We ran r2SCAN-D4/SMD//B3LYP-D4 with 12 explicit outer waters on the reaction of [Co(H₂O)₆]²⁺ with NH₂OH in water to give [Co(NH₂OH)(H₂O)₅]²⁺ and H₂O (ligand, in any protonation state: hydroxylamine) (remark: the same calculation in ωB97M-V/SMD missed its lab check; the method's mean absolute error on like measurements is 1.9 log units) and found that its log10 of the binding constant at 25 °C is 5.1.
When anatase TiO2 ((112) film at -2% biaxial strain, space group C2/c) is calculated with G0W0@PBEsol on r2SCAN+rVV10 geometries (remark: not checked against measurements), the calculated band gap is 3.9 eV.
When an O atom (bonded to 3 In and 1 Zn; 3.03 Å from the defect) at an O vacancy holding two H (charge 0; as two H on metals; the missing O was bonded to 1 In and 3 Zn; nearest metals Zn at 1.9 Å, Zn at 2.1 Å, Zn at 2.2 Å, In at 2.3 Å and Zn at 3.0 Å) in amorphous indium zinc oxide with an atomic In:Zn ratio of 1:3 is calculated with HSE06 on r2SCAN geometries (remark: such values missed their lab check; a learned potential made the glass), the quadrupole coupling C_Q of ¹⁷O is 1.70 MHz.
We ran rev-vdW-DF2 on r2SCAN+rVV10 geometries on the reaction Si-C + NH3 → Si-NH2 + H-C of one molecule with one Si-C bond in amorphous organosilica (SiCOH) with a quarter of its siloxane linkages replaced by Si-CH₂-Si (represented by Si₃₂C₁₆O₄₈H₃₂) (at one 1.87 Å bond picked as typical, with the attacked Si bonded to 2 O and 2 C, and the leaving C to 2 H and 2 Si at angles of 109°, 110° and 111° to the bond) (remark: barely checked against measurements; the glass is a bond-switching model; probably about 0.2 eV too low, to judge by coupled cluster on molecules) and found that its transition-state energy (relative to the free gas and the empty glass) is 2.21 eV and its activation barrier (from the molecule's lowest state beside the bond) is 2.63 eV.
When the gas-phase ion-pair formation e⁻ + GaMe2(nPr) → GaMe(nPr)⁺ + CH3⁻ + e⁻ is calculated with CCSD(T)//ωB97X-D3(BJ) (remark: not checked against measurements), the thermochemical threshold energy at 0 K is 9.00 eV.
When the reaction NH3* → NH2* + H* on Ru(0001) precovered with 1.3 chd per nm² (1.59 nm² cell, chd: 1,3-cyclohexadiene) is calculated with RPBE//rev-vdW-DF2 (remark: the search may have missed a lower arrangement of the layer), the activation barrier from the adsorbed reactant is 1.32 eV and the reverse activation barrier from the separately adsorbed products is 1.36 eV.
When BF₃ on bare θ-TaN(0001) with an Ta outermost layer (coverage 1.12 per nm², intact) is calculated with r2SCAN+rVV10 (remark: the surface is metastable, as it has a lower form), the shortest bond from adsorbate B to surface Ta is 2.49 Å, the shortest bond from adsorbate F to surface Ta is 2.26 Å and the largest change in B-F bond length on adsorption is 0.110 Å.
When decomposition of adsorbed CF₃C(O)CO to adsorbed CF₃CO and adsorbed CO on the Rh(211) surface is calculated with rev-vdW-DF2, the C-C distance in the transition state (breaking bond) is 1.89 Å, the magnitude of the transition state's imaginary frequency (rigid slab) is 402 cm-1, the net Bader charge on the adsorbate in the transition state is -0.98 e and the zero-point correction to the forward barrier is -0.06 eV.